Computed values

Task: estimate the DFT (r2SCAN) result for Ta15CrC16 [Im-3m].
Answer: crystallographic density D_x 13.93 g/cc, energy relative to competing phases 7 meV atom⁻¹, atomization energy per atom 8.28 eV/atom and total DOS at the Fermi energy 0.32 per eV per atom

Q: What does GW (G0W0@HSE06) give for HgZnF4 [C2/c]?
A: The computed VBM–CBM gap is 5.67 eV.

Task: estimate the DFT (r2SCAN) result for LiGdHfO4 [P2/c].
Answer: V/N 12.3 Å^3/atom

Task: estimate the DFT-PBEsol result for ZrTaCo2(10-2) surface [P2_1/m] (spin polarisation off).
Answer: surface energy per unit area 2.26 J/m^2